Simulation summary

## Lu4P4PdPt3 [Fmm2]
r²SCAN results
volume: 18.1 Å³ per atom